Calculated properties

TaPbSe2 (P-6m2), (11-20) surface, 6.8 Å film by DFT-PBE (remark: doubtful) -> density of states within about 0.2 eV of the Fermi energy 0.301 states/eV per atom